Q: What does TASK give for V_O with NH added, near the amorphous Al₂O₃/amorphous In₃GaZn₂O₈ interface (0.4 Å from interface 1 on the amorphous In₃GaZn₂O₈ side) (remark: one site in one model; one charge is only metastable; the glass itself may hold the carrier; includes a wider rearrangement of the stack; the same calculation in HSE06 missed its lab check)?
A: The (+4/+3) charge transition level above the VBM of amorphous In₃GaZn₂O₈ is -0.62 eV.

Q: What does TASK give for a near-interface O vacancy with 2 N substituted for 2 O beside it, for amorphous HfO₂ on amorphous In₃GaZn₂O₈ (0.1 Å from interface 1 on the amorphous HfO₂ side) (remark: one site in one model; the glass itself may hold the carrier; the defect moves or rebonds away from this site; includes a wider rearrangement of the stack; the same calculation in HSE06 missed its lab check)?
A: The (+3/0) charge transition level above the VBM of amorphous In₃GaZn₂O₈ is 0.84 eV.